Task: estimate the DFT (r2SCAN) result for In$_7$NAs$_6$ in R3m.
Answer: formation energy per atom -0.24 eV/atom

Task: estimate the DFT (LDA) result for TiAg in Pm-3m.
Answer: magnetic moment 0.43 Bohr magnetons per atom

Q: What does DFT (PBEsol) give for Fe$_2$Co$_5$Ni$_5$ in C2/m (ε$_{biax}$ = +0.5% in the (010) plane)?
A: The atomic volume is 10.6 Å3/atom.

Task: estimate the r2SCAN+D3(BJ) result for Sn$_2$CdO$_3$ in Pmn2$_1$.
Answer: electron effective mass m* 0.36 mₑ

Task: estimate the rev-vdW-DF2+U+SOC result for LuAuPd$_4$ in F$\bar{4}$3m.
Answer: average DOS within approximately ±0.2 eV of the Fermi level 0.606 states/eV per atom

Task: estimate the DFT (PBEsol) result for Co$_4$NiCu$_5$ in Cm (ε$_{biax}$ = +2.4% in the (100) plane).
Answer: maximum first-shell bond length around nickel 2.596 Å and relative change in the (100) interplanar spacing -2.014 %

Task: estimate the SevenNet-0 (machine-learned potential) result for Co$_8$RhIr in P3m1.
Answer: formation energy per atom 0.05 eV/atom

Task: estimate the HLE17 result for GdAgOSe in P4/nmm (remark: doubtful).
Answer: electron effective mass m* 7.51 mₑ

Task: estimate the AM05 result for KBrF$_6$ (potassium hexafluorobromate(V)) in R$\bar{3}$m.
Answer: incompressibility 17 GPa

Q: What does DFT (r2SCAN) give for Mg$_2$Ta$_3$O$_8$ in C2/m (remark: doubtful: a missing or small moment may come from starting with too little spin, or none)?
A: The formation energy per atom is -2.81 eV/atom.

Task: estimate the r2SCAN+rVV10 result for L12 CrPd$_3$ (ε$_{biax}$ = +0.8% in the (001) plane).
Answer: atomic volume 14.6 Å3/atom

Q: What does DFT (PBEsol) give for Ba$_3$Hf$_2$O$_7$ in I4/mmm?
A: The formation energy per atom is -3.39 eV/atom.

Task: estimate the hybrid DFT (HSE06) result for Fe$_6$GaGe$_2$ in P$\bar{6}$2m.
Answer: average DOS within approximately ±0.2 eV of the Fermi level 0.224 states/eV per atom, spin polarization around the Fermi energy 14.24 % and maximum local spin moment 3.078 Bohr magnetons

Task: estimate the rev-vdW-DF2 result for MoTaSe$_4$ in C2/m (with the lattice vectors of ZrTaSe$_4$).
Answer: average DOS within approximately ±0.2 eV of the Fermi level 0.677 states/eV per atom

Q: What does DFT (PBEsol) give for In2AlP2As in Cm?
A: The lowest zone-center optical phonon frequency (negative if imaginary) is 59.49 cm^-1.

Q: What does DFT (LDA) give for Au5In in P2/m?
A: The atomic volume is 17.2 Å3/atom.

Q: What does DFT (LDA) give for MgHg$_4$Se$_2$Te$_3$ in I$\bar{4}$m2?
A: The formation energy per atom is -0.28 eV/atom.

Task: estimate the HSE06+D3(BJ) result for Hf$_3$ZrS$_4$Se$_4$ in P$\bar{3}$m1.
Answer: theoretical VBM–CBM gap 0.88 eV

Q: What does r2SCAN+rVV10 give for SnSTe in P2/m?
A: The formation energy per atom is -0.33 eV/atom.

Q: What does rVV10 give for Ga$_2$Te$_2$ClBr in Cm?
A: The incompressibility is 16 GPa.

Task: estimate the DFT (PBEsol) result for Ga$_3$AlP$_3$As in Pmm2.
Answer: formation energy per atom -0.41 eV/atom

Q: What does EAM (force field) give for Fe$_6$Co$_2$PtNi in P4mm (remark: doubtful: it relaxed to a cell whose proportions differ from the given one's by over 8%; without LO-TO splitting)?
A: The ω$_{max}$(Γ) is 285 cm^-1.

Q: What does DFT (r2SCAN) give for MnTiVSe4 in Cm (spins up-up-down-down) (remark: doubtful: the run may have ended in a false, metastable or unconverged electronic or spin state)?
A: The average DOS within approximately ±0.4 eV of the Fermi level is 0.643 states/eV per atom and the energy relative to the solution from a ferromagnetic initial guess is 3.143 meV per Mn atom.

Q: What does r2SCANh give for TlAlO$_2$ in Ima2?
A: The theoretical VBM–CBM gap is 3.73 eV.